| compound | symmetry | theory | remark | mean AM spin splitting at the HSE06 level [eV] |
|---|---|---|---|---|
| ZnMn2O4 | I41/amd | a study of an altermagnet's splitting in HSE06 (with r2SCAN+U's k-mesh correction) | from a coarse k-mesh | 0.079 |
| chromium tetrafluoride | I4_1md, no. 109 | a study of an altermagnet's splitting in HSE06 (with r2SCAN+U's k-mesh correction) | from a coarse k-mesh | 0.025 |
| CuMn2Ge2O6(OH)4 | P2_1/c, no. 14 | a study of an altermagnet's splitting in HSE06 (with r2SCAN's k-mesh correction) | from a coarse k-mesh | 0.085 |
| nickel hydroxide | Pmn2_1, no. 31 | a study of an altermagnet's splitting in HSE06 (with r2SCAN+U+rVV10's k-mesh correction) | from a coarse k-mesh | 0.075 |
| MgV2O4 | I41/a | a test of r2SCAN+U's magnetic order (no splitting calculated) | - | 0.000 |
| La2CrRuO6 | P2_1/c, no. 14 | a test of r2SCAN's magnetic order (no splitting calculated) | - | 0.000 |
| manganese sulfate | Cmcm, no. 63 | a study of an altermagnet's splitting in HSE06 (with r2SCAN+rVV10's k-mesh correction) | - | 0.010 |
| Cu2O(SO4) | Fddd | a study of an altermagnet's splitting in HSE06 (with r2SCAN's k-mesh correction) | from a coarse k-mesh | 0.072 |